SevenNet-0 (machine-learned potential) predicts that Sc2ZrNiCu2Ga3 (Cm) has a mean atomic volume of 16.3 Å³ per atom.

r2SCAN+D3(BJ) predicts that phosphorus pentachloride (P21/c) has an electron effective mass of 1.18 m_0.

PBEsol gives Sn2TiO4 (P42/mbc) (+4.5% biaxial strain in the (001) plane, other dimensions held) a m_h* (harmonic average over directions) of 0.891 m_0, an energy relative to the unstrained structure of 25.38 meV per atom and a direction-averaged in-plane stress σ_ip (positive for tension) of 5.590 GPa.

LDA gives LaFe2Sn (P63/mmc) a net spin moment of 0.74 μB/atom.